DFT (r2SCAN) run on Sc2SnSe (No. 166) finished: calculated band gap = 0.0 eV
r²SCANh run on thortveitite-type In2Ge2O7 (C2/m) finished: calculated band gap = 3.7 eV; vs observed: band gap 4.43 eV